Sc4NS in C2/m by HSE06 -> electronic density of states near the Fermi level (within about 0.2 eV) 0.418 states/eV per atom
tetragonal ordered ZrSn₀.₅Si₀.₅Te in P4̄m2, hafnium atom occupying a zirconium lattice site, 1 in 8 by r2SCAN -> unit-cell parameter a 3.940 Å, unit-cell edge length c 8.795 Å, average nearest-neighbor distance at the 9-coordinate dopant site 3.000 Å, change in cell volume per atom -0.330 %
orthorhombic VCoNi₃Si₇ in Amm2, antimony atom occupying a silicon lattice site (site 3 of 5), 1 in 14 by r2SCAN -> electronic density of states near the Fermi level (within about 0.4 eV) 0.405 states/eV per atom
orthorhombic Ir₆Zn₃Al₂Ga in Cmmm by PBEsol -> electronic density of states near the Fermi level (within about 0.4 eV) 0.296 states/eV per atom, G_VRH 115.5 GPa, Young's modulus (Voigt–Reuss–Hill average) 299.2 GPa, largest normal-mode wavenumber at the simulation cell's Brillouin-zone center 352.8 1/cm, enthalpy of mixing ΔH_mix from the P4/mmm end members Ir₂ZnAl and Ir₂ZnGa 0.034 meV/atom, Poisson's ratio (Voigt–Reuss–Hill average) 0.295
stannite-type Cu₂CdSnSe₄, sodium atom occupying a tin lattice site, 1 in 4 by r2SCAN -> unit-cell parameter a 5.834 Å, unit-cell edge length c 11.58 Å, average nearest-neighbor distance at the 4-coordinate dopant site 2.716 Å, change in cell volume per atom 0.172 %
trigonal MgBe₂N₂ (101̄1) in P3̄m1, 9.1 Å film by r2SCAN -> surface energy per unit area 1.22 J/m2
MgZrRh in P4/nmm, Pb substituting for Mg, 1 in 18 by PBEsol -> ΔE_sub 0.33 eV
PbRu2O6 in P-31m, neutral Pb-on-Ru antisite, 27-atom cell, from the pure elements by r2SCAN (remark: doubtful: the cells may be in different spin or electronic states, so their differences needn't come from the stated change) -> defect formation energy -0.17 eV
palmierite-type Ba₃Nb₂O₈, arsenic atom occupying an oxygen lattice site (2-fold site), 1 in 16 by r²SCAN+D3(BJ)-ATM -> calculated maximum gap around the Fermi energy 2.826 eV, calculated energy gap between occupied and unoccupied states 0.000 eV
tetragonal Ag₅Al₂ in I4/mmm by r²SCAN+D3(BJ)-ATM -> E_form -0.03 eV/atom
Hf3Si in I4/mmm by vdW-DF-C09 -> electronic density of states near the Fermi level (within about 0.4 eV) 0.852 states/eV per atom
monoclinic Sc₂PtSn in P2₁/m, neutral platinum antisite on the tin site, 32-atom cell, from the pure elements by r2SCAN -> defect formation energy -0.55 eV